| Formula | Symmetry | Case | Method | Result |
|---|---|---|---|---|
| Ta | Im-3m, cubic | substitutional scandium dopant | r²SCAN | QTAIM atomic charge q(Sc) 1.36 e; magnetic moment on the Sc atom 0 μ_B; relaxation volume ΔV_rel 3.8 Å³; minimum Sc-Ta distance 2.93 Å |
| single Sc atom on free-standing graphene with a divacancy, 4 rim atoms replaced by N and O in turn | - | where the atom settles on the sheet | r2SCAN+rVV10 | Bader effective charge of Sc, positive for electron loss 1.51 e; Hirshfeld magnetic moment of Sc 0.80 μ_B; net spin moment 1 μ_B; shortest Sc-N distance 2.08 Å; shortest Sc-O distance 2.10 Å |